1. CoAl [Pm-3m], freestanding 2.4 nm thick membrane with (110) surface orientation, made, 12 monolayers, 300 K, transport along [001]: RPBE on rescaled PBEsol geometries (remark: not checked against measurements) ballistic Landauer conductance per width 16.3 G₀/nm, ballistic Landauer conductance per cross-sectional area G/A 0.517 ×10¹⁵ S/m², ballistic conductance per unit area relative to bulk 1.11, σ/σ_bulk (same constant τ) 0.858
2. MoSi2 [I4/mmm], freestanding 1.13 nm thick membrane with (110) surface orientation, made, 5 layers of atoms, upper face decorated with ordered hydrogen adatoms (5.6 nm⁻²), J ∥ [1-10], T = 300 K: r²SCAN (remark: not checked against measurements) ballistic Landauer conductance per width 4.11 G₀/nm, ballistic Landauer conductance per cross-sectional area G/A 0.281 ×10¹⁵ S/m², ballistic conductance per unit area relative to bulk 2.50, σ/σ_bulk (same constant τ) 2.15, ballistic conductance normalized to the clean-film value in the same crystallographic direction 0.735
3. Ir [Fm-3m], freestanding 1.11 nm thick membrane with (111) surface orientation, made, 5 layers of atoms, upper face decorated with ordered chlorine adatoms (7.8 nm⁻²), J ∥ [10-1], T = 300 K: PBEsol on rescaled r2SCAN geometries (remark: not checked against measurements; the adsorbed atoms are so close that they probably repel and overlap) ballistic Landauer conductance per unit width at μ − EF = -0.2 eV 21.2 G₀/nm, ballistic Landauer conductance per unit width at μ − EF = -0.1 eV 21.6 G₀/nm, ballistic Landauer conductance per unit width at μ − EF = +0.1 eV 20.2 G₀/nm, ballistic Landauer conductance per unit width at μ − EF = +0.2 eV 20.8 G₀/nm
4. TiN [Fm-3m], freestanding 0.21 nm thick membrane with (100) surface orientation, made, 1-atomic-layer slab, [001] transport direction, 300 K: r²SCAN (remark: not checked against measurements; magnetic here, unlike the bulk, perhaps spuriously; another spin state competes) ballistic Landauer conductance per width 1.08 G₀/nm, ballistic Landauer conductance per cross-sectional area G/A 0.395 ×10¹⁵ S/m², ballistic conductance per unit area relative to bulk 0.351, σ/σ_bulk (same constant τ) 0.238, percentage of ballistic conductance carried by majority-spin electrons 75 %